{"compound": "reactant complex of the gas-phase ligand exchange Ti(N(CH3)2)2Cl2 + SiH3N(CH3)2 → Ti(N(CH3)2)3Cl + SiH3Cl", "system": "singlet state", "method": "PBE0-D3(BJ)//ωB97X-D3(BJ)", "remark": "not checked against measurements", "298 K enthalpy referenced to the isolated reactants [kJ/mol]": -28.1}
{"compound": "exit-channel complex of the gas-phase W(CH₃)₆ + AlH₃ → WH(CH₃)₅ + AlH₂(CH₃) ligand exchange", "system": "singlet state", "method": "PBE0-D3(BJ)//ωB97X-D3(BJ)", "remark": "not checked against measurements", "298 K enthalpy referenced to the isolated reactants [kJ/mol]": -185.0}
{"compound": "the product complex of the gas-phase protolysis Rh(MeCp)(chd) + CH3CH2OH → Rh(CH3CH2O)(chd) + MeCpH", "system": "singlet; MeCpH: 1-methylcyclopentadiene, chd: 1,3-cyclohexadiene", "method": "ωB97M-V//ωB97X-D3(BJ)", "remark": "not checked against measurements", "298 K enthalpy referenced to the isolated reactants [kJ/mol]": 90.5}
{"compound": "product complex of the gas-phase reaction Hf(CH3O)(MeCp)2(CH3) + HOSiH2OSiH2OH → Hf(OSiH2OSiH2OH)(CH3O)(MeCp)(CH3) + MeCpH", "system": "singlet; path: direct proton transfer from the second OH; second reactant: a molecular model of a pair of neighbouring silanols; surface modeled: silica; MeCpH: 1-methylcyclopentadiene", "method": "PW6B95-D3(BJ)//ωB97X-D3(BJ)", "remark": "not checked against measurements", "298 K enthalpy referenced to the isolated reactants [kJ/mol]": -70.7}
{"compound": "reactant-side complex on the gas-phase abstraction pathway from Si(CH₃)₄ + O to Si(CH₂)(CH₃)₃ + OH", "system": "spin multiplicity 3", "method": "r²SCAN-D4//ωB97X-D3(BJ)", "remark": "not checked against measurements", "298 K enthalpy referenced to the isolated reactants [kJ/mol]": -2.6}
{"compound": "the reactant complex of the gas-phase ligand exchange Rh(acac)(cod) + AlH(CH3)2 → RhH(cod) + Al(acac)(CH3)2", "system": "singlet; acac: acetylacetonate, cod: 1,5-cyclooctadiene", "method": "ωB97M-V//ωB97X-D3(BJ)", "remark": "not checked against measurements", "298 K enthalpy referenced to the isolated reactants [kJ/mol]": -85.6}
{"compound": "reactant-side complex in the gas-phase protolytic ligand exchange ReCl₅ + (CH₃)₂NNH₂ → Re(CH₃N(CH₃)NH)Cl₄ + HCl", "system": "spin multiplicity 3", "method": "ωB97M-V//ωB97X-D3(BJ)", "remark": "not checked against measurements; strong spin-orbit coupling is left out", "298 K enthalpy referenced to the isolated reactants [kJ/mol]": -130.4}
{"compound": "reactant complex (RC) for the ligand-exchange reaction Ta(CH₃)₃Cl₂ + GeH₄ → TaH(CH₃)₃Cl + GeH₃Cl in the gas phase", "system": "singlet state", "method": "PW6B95-D3(BJ)//ωB97X-D3(BJ)", "remark": "not checked against measurements", "298 K enthalpy referenced to the isolated reactants [kJ/mol]": -9.0}
{"compound": "exit-channel complex of the gas-phase WOF₄ + GeH₄ → WH(O)F₃ + GeH₃F ligand exchange", "system": "singlet state", "method": "PW6B95-D3(BJ)//ωB97X-D3(BJ)", "remark": "not checked against measurements", "298 K enthalpy referenced to the isolated reactants [kJ/mol]": 30.4}
{"compound": "pre-reaction complex of the gas-phase protolysis BBr₃ + H₂O₂ → BBr₂OOH + HBr", "system": "singlet state", "method": "PBE0-D3(BJ)//ωB97X-D3(BJ)", "remark": "not checked against measurements", "298 K enthalpy referenced to the isolated reactants [kJ/mol]": -37.3}
{"compound": "product complex (PC) for Si(OCH₃)₂(OH)₂ + H₂O → Si(OCH₃)(OH)₃ + CH₃OH (protolysis, gas phase)", "system": "singlet state", "method": "r²SCAN-D4//ωB97X-D3(BJ)", "remark": "not checked against measurements", "298 K enthalpy referenced to the isolated reactants [kJ/mol]": -34.2}
{"compound": "the reactant complex of the gas-phase protolysis ScBr3 + (CH3)3CNH2 → Sc((CH3)3CNH)Br2 + HBr", "system": "singlet", "method": "r²SCAN-D4//ωB97X-D3(BJ)", "remark": "not checked against measurements", "298 K enthalpy referenced to the isolated reactants [kJ/mol]": -171.3}
{"compound": "reactant-side complex in the gas-phase protolytic ligand exchange IrCl(CO)₃ + (CH₃)₃CNH₂ → Ir((CH₃)₃CNH)(CO)₃ + HCl", "system": "singlet state", "method": "PBE0-D3(BJ)//ωB97X-D3(BJ)", "remark": "not checked against measurements", "298 K enthalpy referenced to the isolated reactants [kJ/mol]": -41.4}
{"compound": "product complex of the gas-phase protolysis Nb(N(CH3)2)5 + CH3CH(CH3)OH → Nb(CH3CH(CH3)O)(N(CH3)2)4 + HN(CH3)2", "system": "singlet state", "method": "PBE0-D3(BJ)//ωB97X-D3(BJ)", "remark": "not checked against measurements", "298 K enthalpy referenced to the isolated reactants [kJ/mol]": -94.3}
{"compound": "the reactant complex of the gas-phase ligand exchange BBr2CH3 + Al(CH3)3 → BBr(CH3)2 + Al(CH3)2Br", "system": "singlet", "method": "PW6B95-D3(BJ)//ωB97X-D3(BJ)", "remark": "not checked against measurements", "298 K enthalpy referenced to the isolated reactants [kJ/mol]": -35.9}
{"compound": "the reactant complex of the gas-phase ligand exchange CuCl + Si(CH3)3(N(CH3)2) → Cu(N(CH3)2) + SiCl(CH3)3", "system": "singlet", "method": "PBE0-D3(BJ)//ωB97X-D3(BJ)", "remark": "not checked against measurements", "298 K enthalpy referenced to the isolated reactants [kJ/mol]": -172.9}